DFT results

crystal & symmetry & case & functional & remark & result \\
\hline
HfO2 & Pca21 & C on O's site next to Sc on Hf's site, charge 0, spin 1/2, on the O site with 3 Hf at a mean 2.10 Å, about C1 symmetry, nucleus: Sc with 6 O at 2.05 to 2.31 Å and 1 C at 2.21 Å, part of the defect, 2.21 Å from the atom with the most spin & hybrid DFT (HSE06) & this charge is never the stable one; the electron may be partly the host's own & local spin population from Voronoi analysis 0.020 electrons; p-projected spin magnetization within the atom's PAW sphere 0.003 electrons; integrated d spin density inside the atomic PAW sphere 0.015 electrons \\
4H-silicon carbide & - & O_i–Mg_Si center, 4H polytype, charge -1, spin 1/2, on the quasi-cubic site of Si, about Cs symmetry, nucleus: Si with 1 O at 1.63 Å and 3 C at 1.84 to 1.85 Å, 2.63 Å from the atom with the most spin & hybrid DFT (HSE06) & - & local spin population from Voronoi analysis 0.015 electrons; s-projected spin magnetization within the atom's PAW sphere 0.006 electrons; p-projected spin magnetization within the atom's PAW sphere 0.010 electrons; integrated d spin density inside the atomic PAW sphere 0.003 electrons \\